Simulation summary

transition-state theory on HSE06-D3(BJ)//r²SCAN+rVV10 gives aniline adsorbed on amorphous WO3 with 4.1 × 10¹⁴ OH/cm² (model of W native oxide) (1.46 nm² of surface per supercell) (remark: not checked against measurements; one patch of a glass that a learned potential made) a Arrhenius activation energy of molecular desorption (250 °C) of 1.02 eV, a log10 of the rate constant of molecular desorption in s⁻¹ (150 °C) of 5.6, a log10 of the rate constant of molecular desorption in s⁻¹ (250 °C) of 7.9, a log10 of the rate constant of molecular desorption in s⁻¹ (350 °C) of 9.5 and a log10 of the rate constant of molecular desorption in s⁻¹ (450 °C) of 10.6.
transition-state theory on ωB97M-V//r²SCAN+rVV10 predicts that HfI4 adsorbed on a full inhibitor layer of acetic acid (bound by AcOH + OH* → C2H3O2* + H2O; 3.4 per nm²) on a-SiO2 with a surface OH coverage of 4.1 per nm² (1.45 nm² of surface per supercell) (remark: not checked against measurements; one patch of a glass that a learned potential made; the slab has a lower form; with estimated vibrations) has a Arrhenius activation energy of molecular desorption (250 °C) of 1.65 eV, a log10 of the rate constant of molecular desorption in s⁻¹ (150 °C) of -2.0, a log10 of the rate constant of molecular desorption in s⁻¹ (250 °C) of 1.8 and a log10 of the rate constant of molecular desorption in s⁻¹ (350 °C) of 4.3.
transition-state theory on optB88-vdW//r²SCAN+rVV10 gives bis(ethylcyclopentadienyl)ruthenium adsorbed on a full inhibitor layer of bis(dimethylamino)dimethylsilane (bound by SiMe2(NMe2)2 → SiC6H17N2* + ½ H2; 1.9 per nm²), less one molecule per cell, on bare (0001) face of ruthenium (1.57 nm² of surface per supercell) (remark: not checked against measurements; with estimated vibrations) a Arrhenius activation energy of molecular desorption (250 °C) of 1.21 eV, a log10 of the rate constant of molecular desorption in s⁻¹ (150 °C) of 3.8, a log10 of the rate constant of molecular desorption in s⁻¹ (250 °C) of 6.6 and a log10 of the rate constant of molecular desorption in s⁻¹ (350 °C) of 8.5.
transition-state theory on HSE06-D3(BJ)//r²SCAN+rVV10 predicts that tetrakis(dimethylamido)hafnium adsorbed on a full inhibitor layer of chlorotrimethylsilane (bound by SiMe3Cl + H* → SiC3H9* + HCl; 2.5 per nm²), less one molecule per cell, on a-HfO2 with a surface OH coverage of 6.7 per nm² (1.19 nm² of surface per supercell) (remark: not checked against measurements; one patch of a glass that a learned potential made; with estimated vibrations) has a Arrhenius activation energy of molecular desorption (250 °C) of 1.17 eV, a log10 of the rate constant of molecular desorption in s⁻¹ (150 °C) of 5.1, a log10 of the rate constant of molecular desorption in s⁻¹ (250 °C) of 7.8 and a log10 of the rate constant of molecular desorption in s⁻¹ (350 °C) of 9.6.
transition-state theory on HSE06-D3(BJ)//r²SCAN+rVV10 gives (3-aminopropyl)triethoxysilane adsorbed on amorphous Al2O3 with 7.2 OH per nm² (1.11 nm² cell) (remark: not checked against measurements; crowded by its periodic images; one patch of a glass that a learned potential made; the slab has a lower form) a Arrhenius activation energy of molecular desorption (250 °C) of 2.20 eV, a log10 of the rate constant of molecular desorption in s⁻¹ (150 °C) of -4.9, a log10 of the rate constant of molecular desorption in s⁻¹ (250 °C) of 0.1, a log10 of the rate constant of molecular desorption in s⁻¹ (350 °C) of 3.5 and a log10 of the rate constant of molecular desorption in s⁻¹ (450 °C) of 5.9.
transition-state theory on r²SCAN+rVV10 predicts that bis(acetylacetonato)dioxomolybdenum adsorbed on a full inhibitor layer of acetic acid (bound by AcOH + NH2* → C2H3O2* + NH3; 4.3 per nm²), less one molecule per cell, on a-Si3N4 with 4.3 NH2/nm² and 4.3 NH/nm² (1.16 nm² of surface per supercell) (remark: not checked against measurements; crowded by its periodic images; one patch of a glass that a learned potential made; the slab has a lower form; with estimated vibrations) has a Arrhenius activation energy of molecular desorption (250 °C) of 0.94 eV, a log10 of the prefactor of molecular desorption in s⁻¹ (250 °C) of 18.6, a log10 of the rate constant of molecular desorption in s⁻¹ (150 °C) of 7.3, a log10 of the rate constant of molecular desorption in s⁻¹ (250 °C) of 9.5 and a log10 of the rate constant of molecular desorption in s⁻¹ (350 °C) of 10.9.
transition-state theory on rev-vdW-DF2//r²SCAN+rVV10 predicts that Mo(CO)6 adsorbed on a full inhibitor layer of 3-hexyne (bound by hexyne → C6H9* + ½ H2; 3.4 per nm²), less one molecule per cell, on bare (110) face of tungsten (1.48 nm² of surface per supercell) (remark: not checked against measurements; the adsorbed molecule has taken so much charge that it has all but reacted; with estimated vibrations) has a Arrhenius activation energy of molecular desorption (250 °C) of 3.41 eV, a log10 of the rate constant of molecular desorption in s⁻¹ (150 °C) of -21.2, a log10 of the rate constant of molecular desorption in s⁻¹ (250 °C) of -13.4 and a log10 of the rate constant of molecular desorption in s⁻¹ (350 °C) of -8.1.
transition-state theory on optB88-vdW//r²SCAN+rVV10 gives ethanol adsorbed on TiN(100) (clean surface) (1.16 nm² of surface per supercell) (remark: not checked against measurements) a Arrhenius activation energy of molecular desorption (250 °C) of 0.76 eV, a log10 of the rate constant of molecular desorption in s⁻¹ (150 °C) of 7.6, a log10 of the rate constant of molecular desorption in s⁻¹ (250 °C) of 9.4, a log10 of the rate constant of molecular desorption in s⁻¹ (350 °C) of 10.5 and a log10 of the rate constant of molecular desorption in s⁻¹ (450 °C) of 11.3.
transition-state theory on ωB97M-V//r²SCAN+rVV10 gives tricarbonyl(trimethylenemethane)ruthenium adsorbed on a full inhibitor layer of aniline (bound by aniline + OH* → C6H6N* + H2O; 2.3 per nm²) on hydroxylated m-ZrO2(-111) with 4.5 bridging OH/nm² (1.33 nm² of surface per supercell) (remark: not checked against measurements; with estimated vibrations) a Arrhenius activation energy of molecular desorption (250 °C) of 0.90 eV, a log10 of the rate constant of molecular desorption in s⁻¹ (150 °C) of 6.7, a log10 of the rate constant of molecular desorption in s⁻¹ (250 °C) of 8.8 and a log10 of the rate constant of molecular desorption in s⁻¹ (350 °C) of 10.1.
transition-state theory on r²SCAN+rVV10 predicts that tetrakis(dimethylamido)zirconium adsorbed on bare (111) face of copper (0.88 nm² of surface per supercell) (remark: crowded by its periodic images) has a Arrhenius activation energy of molecular desorption (250 °C) of 2.00 eV, a log10 of the prefactor of molecular desorption in s⁻¹ (250 °C) of 22.5, a log10 of the rate constant of molecular desorption in s⁻¹ (150 °C) of -1.3, a log10 of the rate constant of molecular desorption in s⁻¹ (250 °C) of 3.3, a log10 of the rate constant of molecular desorption in s⁻¹ (350 °C) of 6.3 and a log10 of the rate constant of molecular desorption in s⁻¹ (450 °C) of 8.5.
transition-state theory on r²SCAN+rVV10 predicts that bis(ethylcyclopentadienyl)ruthenium adsorbed on a full inhibitor layer of butanethiol (bound by BuSH + OH* → C4H9S* + H2O; 3.1 per nm²) on amorphous Ta2O5 with 4.7 OH per nm² (1.27 nm² cell) (remark: not checked against measurements; one patch of a glass that a learned potential made; the slab has a lower form; with estimated vibrations) has a Arrhenius activation energy of molecular desorption (250 °C) of 0.73 eV, a log10 of the prefactor of molecular desorption in s⁻¹ (250 °C) of 18.2, a log10 of the rate constant of molecular desorption in s⁻¹ (150 °C) of 9.5, a log10 of the rate constant of molecular desorption in s⁻¹ (250 °C) of 11.2 and a log10 of the rate constant of molecular desorption in s⁻¹ (350 °C) of 12.3.
transition-state theory on optB88-vdW//r²SCAN+rVV10 predicts that MoO2Cl2 adsorbed on a full inhibitor layer of trimethoxy(propyl)silane (bound by Si(nPr)(OMe)3 → SiC5H13O2* + CH2O* + ½ H2; 2.0 per nm²), less one molecule per cell, on bare (110) face of molybdenum (1.54 nm² of surface per supercell) (remark: not checked against measurements; with estimated vibrations) has a Arrhenius activation energy of molecular desorption (400 °C) of 4.85 eV, a log10 of the rate constant of molecular desorption in s⁻¹ (250 °C) of -28.6, a log10 of the rate constant of molecular desorption in s⁻¹ (400 °C) of -18.2 and a log10 of the rate constant of molecular desorption in s⁻¹ (550 °C) of -11.6.
transition-state theory on HSE06-D3(BJ)//r²SCAN+rVV10 predicts that tricarbonyl(trimethylenemethane)ruthenium adsorbed on a full inhibitor layer of acetic acid (bound by AcOH + OH* → C2H3O2* + H2O; 4.1 per nm²), less one molecule per cell, on amorphous TiO2 with 4.1 OH per nm² (1.46 nm² cell) (remark: not checked against measurements; one patch of a glass that a learned potential made; with estimated vibrations) has a Arrhenius activation energy of molecular desorption (250 °C) of 0.81 eV, a log10 of the rate constant of molecular desorption in s⁻¹ (150 °C) of 7.9, a log10 of the rate constant of molecular desorption in s⁻¹ (250 °C) of 9.8 and a log10 of the rate constant of molecular desorption in s⁻¹ (350 °C) of 11.0.